DFT results

According to r²SCAN, the (110) surface plane of Pd5Cu2In2 (P4/mmm) has a surface formation energy of 1.24 J/m2.
According to r²SCAN, the (010) surface plane of NaMgBr3 (Pnma) has a surface formation energy of 0.20 J/m2.
According to r²SCAN, the (10-1) surface of Ti4Ta2C5 (C2/m) has a surface formation energy of 2.13 J/m2.
According to r2SCAN+rVV10, the (11-22) surface plane of Mg4InGa3Sb4Se4 (P3m1) (remark: may be polar) has a surface formation energy of 0.68 J/m2.